Calculated properties

At the r2SCAN level, MgPdPt4 in P21/m shows a Pd NQCC (absolute value) of 61.7 MHz and a highest-frequency Pd NQR line of 16.5 MHz.